compound & symmetry & case & method & result \\
\hline
Ba2CaTeO6 & Fm-3m & - & HSE06 & calculated band-gap energy 5.22 eV \\
NbZnAl2 & P4/mmm & - & r²SCAN+rVV10 & cell volume per atom 15.2 Å^3/atom \\
monoclinic Na2Ba6Si4O15 & P21/c & - & HSE06 & calculated E_g^dir 6.02 eV \\
monoclinic zirconium niobium carbide Zr5NbC5 & C2/m & Si in dilute solid solution & r2SCAN & heat of solution of silicon on the carbon sublattice 0.88 eV; heat of solution of silicon on the carbon sublattice at the solubility limit 2.50 eV; volume change per Si atom substituting for C 12.9 Å^3 \\
BaNi2P4 & Immm & (011) surface, no spin & r2SCAN & work function φ 2.84 eV \\
orthorhombic intermetallic LiRu3Al4(011) & Pmmm & - & LDA & surface energy per unit area 2.17 J m⁻² \\
monoclinic barium gallium oxide BaGa4O7 & C2/c & - & a calculation of effective masses (r²SCAN on HSE06's structure, without spin-orbit coupling) & energy of the lowest opposite-spin conduction state above the conduction band minimum 0.00 eV; interband spacing to the next-higher band at the electron band edge 2.59 eV; smallest energy separation to the next band among states near the valence band maximum 0.58 eV; effective hole mass m_h* along the direction of smallest mass 0.84 m_e; abs(E_v↑ − E_v↓) 0.00 eV; energy separation between the highest and second-highest valence bands at the VBM k-point 0.69 eV \\
orthorhombic scandium aluminum nitride ScAlN2 & Pmc21 & - & a fit to the RPA's screening (on r²SCAN's bands) & screening parameter 1.39 Å⁻¹ \\